Formula & System & Method & Remark & Thermochemical threshold at 0 K [eV] \\
\hline
gas-phase dissociative ionization e⁻ + Mg(NH2)(NHtBu) → Mg(NHtBu) + NH2⁺ + 2 e⁻ & - & r²SCAN-D4//ωB97X-D3(BJ) & not checked against measurements & 14.44 \\
gas-phase dissociative ionization e⁻ + BH2(NMe2) → BH2 + NMe2⁺ (rearranged) + 2 e⁻ & - & ωB97M-V//ωB97X-D3(BJ) & not checked against measurements & 11.45 \\
gas-phase ion-pair formation e⁻ + InMe2(iPr-amd) → InMe(iPr-amd)⁺ + CH3⁻ + e⁻ & iPr-amd: N,N'-diisopropylacetamidinato & B2GP-PLYP-D3(BJ)//ωB97X-D3(BJ) & not checked against measurements & 8.03 \\
gas-phase dissociative ionization e⁻ + Mo(CO)(PMe3) → Mo(PMe3) + CO⁺ + 2 e⁻ & - & CCSD(T)//ωB97X-D3(BJ) & not checked against measurements; some of this molecule's thresholds have a large triples correction; a ground state's spin is unsure & 15.61 \\
gas-phase dissociative ionization e⁻ + InMe2(iPr-amd) → InMe2 + iPr-amd⁺ (rearranged) + 2 e⁻ & iPr-amd: N,N'-diisopropylacetamidinato & ωB97M-V//ωB97X-D3(BJ) & not checked against measurements & 9.28 \\
the gas-phase dissociative ionization e⁻ + Hf(GeH3)(NMe2)3 → Hf(GeH3)(NMe2)2 + NMe2⁺ (rearranged) + 2 e⁻ & - & ωB97M-V//ωB97X-D3(BJ) & not checked against measurements & 10.18 \\
the gas-phase dissociative ionization e⁻ + NbF4(OtBu) → NbF3(OtBu) + F⁺ + 2 e⁻ & - & r²SCAN-D4//ωB97X-D3(BJ) & not checked against measurements & 23.12 \\
gas-phase dissociative ionization e⁻ + SiCpMe3 → SiCpMe2⁺ + CH3 + 2 e⁻ & - & CCSD(T)//ωB97X-D3(BJ) & not checked against measurements & 9.49 \\
gas-phase ion-pair formation e⁻ + Mo(NtBu)Br → Mo(NtBu)⁺ + Br⁻ + e⁻ & - & CCSD(T)//ωB97X-D3(BJ) & not checked against measurements; some of this molecule's thresholds have a large triples correction & 7.12 \\
gas-phase dissociative ionization e⁻ + BMe2(NiPr2) → BMe2⁺ + NiPr2 + 2 e⁻ & - & ωB97M-V//ωB97X-D3(BJ) & not checked against measurements & 11.03 \\
gas-phase dissociative electron attachment e⁻ + PtMe2(PMe3) → PtMe(PMe3) + CH3⁻ & - & r²SCAN-D4//ωB97X-D3(BJ) & not checked against measurements & 2.61 \\
the gas-phase dissociative electron attachment e⁻ + SF5Br → SF4Br⁻ + F & - & CCSD(T)//ωB97X-D3(BJ) & not checked against measurements & -0.49 \\